Simulation summary

HSE06 run on InN, substitutional cadmium impurity at the indium site (Cd_In) finished: minimum Cd–N interatomic distance in charge state 0 = 2.22 Å, off-centre displacement of the Cd atom at charge 0 = 0.05 Å